## Ir in Fm-3m, #225, randomly distributed Ti_Ir substitutional defects, c = 12.0/100 per lattice site, no phonons, direction-averaged
r2SCAN + Kubo-Greenwood on PBEsol geometries results
remark: spin-orbit coupling, which is left out, would probably raise it
residual resistivity ρ0: 39.6 micro-ohm cm
residual electrical resistivity normalized by defect concentration: 3.3 μΩ cm per % of sites

## Al3Sc in Pm-3m, randomly placed Rh atoms on Al sites, 2.9 per 100 lattice sites, or 4% of the Al sites, atoms at rest, averaged over directions
PBEsol + Kubo-Greenwood results
residual resistivity ρ0: 46.9 micro-ohm cm
residual electrical resistivity normalized by defect concentration: 16 μΩ cm per % of sites

## Cu in Fm-3m, #225, randomly distributed Sb_Cu substitutional defects, c = 12.0/100 per lattice site, no phonons, direction-averaged
r2SCAN + Kubo-Greenwood on PBEsol geometries results
remark: the lattice partly rebuilt itself on relaxing; a cell changed shape, which a film might not allow
residual resistivity ρ0: 46.1 micro-ohm cm
residual electrical resistivity normalized by defect concentration: 3.8 μΩ cm per % of sites

## Ta in Im-3m, #229, randomly distributed Ga_Ta substitutional defects, c = 3.0/100 per lattice site, no phonons, direction-averaged
r2SCAN + Kubo-Greenwood on PBEsol geometries results
residual resistivity ρ0: 16.5 micro-ohm cm
residual electrical resistivity normalized by defect concentration: 5.5 μΩ cm per % of sites